First-principles data

Pd7Sc4Ge6 (Im-3m, cubic) was studied in r2SCAN meta-GGA, where its energy given off on taking up N2 equals 4.55 eV per molecule and its mass that the first step takes up as N2 equals 4.1 %. Within r2SCAN meta-GGA, tantalum diantimonide (C2/m, monoclinic) is found to have an energy given off on taking up N2 of 4.35 eV per molecule and a mass that the first step takes up as N2 of 3.3 %.